DFT results

As2 Cs1 O8 Ta1 in C2/m, no. 12 | r²SCAN | number of electrons in occupied 5p states per Cs atom 6.0 | occupied Cs 5p band center relative to the valence band maximum -5.12 eV | number of electrons in occupied 5d states per Ta atom 2.3 | occupied Ta 5d band center relative to the valence band maximum -4.14 eV | number of electrons in occupied 4s states per As atom 0.5 | occupied As 4s band center relative to the valence band maximum -8.45 eV
As4 S15 Sr9 in R3m, no. 160 | r²SCAN+rVV10 | number of electrons in occupied 4s states per As atom 1.8 | occupied As 4s band center relative to the valence band maximum -10.23 eV | number of electrons in occupied 4p states per As atom 2.8 | number of electrons in occupied 3p states per S atom 5.1 | occupied S 3p band center relative to the valence band maximum -1.86 eV
double perovskite Ba$_{2}$YOsO$_{6}$ | r²SCAN | number of electrons in occupied 5p states per Ba atom 5.9 | occupied Ba 5p band center relative to the valence band maximum -12.27 eV | number of electrons in occupied 4d states per Y atom 1.3 | occupied Y 4d band center relative to the valence band maximum -3.93 eV | number of electrons in occupied 5d states per Os atom 5.2 | occupied Os 5d band center relative to the valence band maximum -4.54 eV
Cu1 Ge4 La2 Pd3 in P-4m2, no. 115 | r²SCAN | number of electrons in occupied 3d states per Cu atom 9.7 | barycentre of the filled part of the Cu 3d band referenced to the Fermi energy -3.09 eV | number of electrons in occupied 4s states per Ge atom 1.4 | barycentre of the filled part of the Ge 4s band referenced to the Fermi energy -8.69 eV | number of electrons in occupied 4p states per Ge atom 2.9 | barycentre of the filled part of the Ge 4p band referenced to the Fermi energy -3.01 eV
CrRu2 in C2/m | r²SCAN | number of electrons in occupied 3d states per Cr atom 4.9 | barycentre of the filled part of the Cr 3d band referenced to the Fermi energy -2.12 eV | number of electrons in occupied 4d states per Ru atom 7.2 | barycentre of the filled part of the Ru 4d band referenced to the Fermi energy -3.00 eV
Ca1 Fe5 P3 in Cmcm, no. 63 | r²SCAN | number of electrons in occupied 3d states per Fe atom 6.8 | barycentre of the filled part of the Fe 3d band referenced to the Fermi energy -2.82 eV | number of electrons in occupied 3p states per P atom 4.1 | barycentre of the filled part of the P 3p band referenced to the Fermi energy -4.84 eV
Br8 K3 Li1 Rb4 in R-3m, no. 166 | r²SCAN+rVV10 | number of electrons in occupied 4p states per Rb atom 6.0 | occupied Rb 4p band center relative to the valence band maximum -8.82 eV | number of electrons in occupied 3p states per K atom 6.0 | occupied K 3p band center relative to the valence band maximum -11.35 eV | number of electrons in occupied 4p states per Br atom 5.8 | occupied Br 4p band center relative to the valence band maximum -0.51 eV
Ag4 Sb1 Se1 in P4/mmm, no. 123 | r²SCAN | number of electrons in occupied 4p states per Se atom 4.9 | barycentre of the filled part of the Se 4p band referenced to the Fermi energy -3.46 eV